{"formula": "Sn2Pd6Ge", "sg": "P-62m", "xc": "r2SCAN meta-GGA", "ΔHf [eV/atom]": -0.55}